With HSE06@PBE, we obtain for a neutral S vacancy (site 3 of 4) in ordered In<sub>0.25</sub>Ga<sub>0.75</sub>S (space group P3m1) (calculated in a cell of 32 atoms) a calculated max. energy gap near E<sub>F</sub> of 0.875 eV and a calculated energy gap between occupied and unoccupied states of 0.875 eV. Calculations on a (010)-oriented ordered Zr<sub>0.5</sub>Ti<sub>0.5</sub>Si surface (space group Pmn2<sub>1</sub>) (slab thickness = 6.7 Å) with DFT (LDA) yield a work function φ of 3.0 eV. Calculations on neutral F at an interstitial site in InScZnO<sub>4</sub> (space group R3m) (calculated in a cell of 28 atoms) with hybrid DFT (HSE06) yield a calculated max. energy gap near E<sub>F</sub> of 3.236 eV and a calculated energy gap between occupied and unoccupied states of 0.000 eV. With DFT (PBE), we obtain for the (11-20) surface of hcp Al (space group P63/mmc) (10.0 Å film) an E<sub>surf</sub> of 1.0 J/m². As measured, Al (Fm-3m) has a mean surface energy of 1.14 J/m² (at 23-32% of melting temperature, possibly oxidized surface, void annealing). With DFT (PBEsol), we obtain for a (10-10)-oriented Sn<sub>3</sub>SeTe<sub>2</sub> surface (space group P-3m1) (slab thickness = 11.4 Å) an IP of 4.3 eV. With DFT (r2SCAN), we obtain for substitutional Na on the Hf site (site 3 of 4) in Hf<sub>4</sub>ZrTi<sub>2</sub>IrSi<sub>8</sub> (space group Pm) (25% Na-doped) a density of states N(E) averaged over approximately E<sub>F</sub> ± 0.4 eV of 0.362 states/eV per atom. Calculations on a (110)-oriented CaSO<sub>4</sub> surface (space group F-43m) (slab thickness = 6.0 Å) with DFT (PBEsol) yield an IP of 7.4 eV. With DFT (PBEsol), we obtain for Mg2Hg2SeTe3 (space group Pm) a volume of 32 Å3/atom. Calculations on the (110) surface of MgZrRuIn (space group P4mm) (4.6 Å film) with optB88-vdW yield a density of states N(E) averaged over approximately E<sub>F</sub> ± 0.2 eV of 0.687 states/eV per atom. With DFT (LDA), we obtain for cubic ZrN a density of states N(E) averaged over approximately E<sub>F</sub> ± 0.4 eV of 0.324 states/eV per atom. Calculations on a (100)-oriented FeBiI surface (space group Pmn2<sub>1</sub>) (slab thickness = 7.5 Å) with DFT (PBEsol) yield a nearest-neighbor distance averaged over all atoms of 2.514 angstrom, an extent of the slab's atomic coordinates along the surface normal of 5.830 angstrom and a minimum interatomic distance of 2.461 angstrom. Calculations on a neutral Ge vacancy (next to 2 Ge and 2 Si) in Ge<sub>5</sub>Si (space group Cm) (30-atom supercell, Si-rich conditions) with DFT (r2SCAN) (remark: doubtful: it includes the strain energy of another functional's geometry) yield a formation energy E<sub>f</sub> of 3.6 eV. Calculations on an ultrathin sheet of 1T-PtSe<sub>2</sub> (3-layer) with r2SCAN+D3(BJ) yield a nearest-neighbor distance averaged over all atoms of 2.510 angstrom, a separation of the outermost nuclei along the surface normal of 13.30 angstrom and an average spacing between adjacent layers of 5.334 angstrom. Calculations on a (010)-oriented HfO<sub>2</sub> surface (space group Pca2<sub>1</sub>) (slab thickness = 10.0 Å) with DFT (PBE) (remark: doubtful: it includes the strain energy of another functional's geometry) yield an E<sub>surf</sub> of 1.9 J/m². Calculations on PbCdTe<sub>2</sub> (space group R-3m) with SevenNet-0 (machine-learned potential) yield a volume of 32 Å3/atom. Calculations on W substituting for Nb in Ta2NbN3 (space group P-6) (1 in 6) with DFT (PBE) yield an energy of substitution of 2.5 eV. With HSE06@PBE, we obtain for a (11-20)-oriented KNbS<sub>2</sub> surface (space group P6<sub>3</sub>/mmc) (slab thickness = 6.8 Å) (remark: doubtful: the step to a band edge, which was taken from another method's bands, may not hold here) a calculated band gap of 0.4 eV. With DFT (LDA), we obtain for a (11-20)-oriented CuPt-ordered In<sub>0.5</sub>Ga<sub>0.5</sub>Sb surface (slab thickness = 9.1 Å) a conduction band minimum below the vacuum level of 4.1 eV. With SevenNet-l3i5 (machine-learned potential), we obtain for brookite TiO2 (space group Pbca) a formation energy per atom of -3.0 eV atom⁻¹. In the lab, TiO2 (Pbca) shows a formation enthalpy of -941.8 kJ/mol (brookite, 298 K). Calculations on GeBi<sub>2</sub>S<sub>2</sub>Te<sub>2</sub> (space group R3m) with rev-vdW-DF2 yield a cell length a of 4.159 angstrom, a length of lattice vector c of 39.75 angstrom, a volumetric mass density of 6.777 g/cm3, a nearest-neighbor distance averaged over all atoms of 2.883 angstrom and an average spacing between adjacent layers of 13.25 angstrom. Calculations on a neutral S-on-W antisite (next to 6 Se) in ordered WS<sub>0.5</sub>Se<sub>1.5</sub> (space group P3m1) (24-site supercell, all Δμ = 0 relative to the elemental phases) with optB88-vdW yield a formation energy E<sub>f</sub> of 4.4 eV. Calculations on Hg substituting for Al in Ga3AlAs4 (space group P3m1) (1 in 4) with PBEsol+D3(BJ) (remark: doubtful: it includes the strain energy of another functional's geometry) yield an energy of substitution of 1.8 eV. Calculations on a (11-20)-oriented BaPtZnGa surface (space group R3m) (slab thickness = 6.6 Å) with DFT (PBEsol) yield an E<sub>surf</sub> of 0.8 J/m². With DFT (PBE), we obtain for ordered Ga<sub>0.5</sub>Al<sub>0.125</sub>In<sub>0.375</sub>N (space group R-3m) a calculated band gap of 0.5 eV.